Computed values

the reaction CH3CHCH* → CH3CCH* + H* on Ir(100)
functional: harmonic transition-state theory on RPBE//rev-vdW-DF2
log10(k_1/s⁻¹), forward step, T = 200 °C: 12.7
log10(k_1/s⁻¹), forward step, T = 300 °C: 12.7
log10(k_1/s⁻¹), forward step, T = 400 °C: 12.8
300 °C reverse rate constant per site at unit coverages, log10(k/s⁻¹): 3.9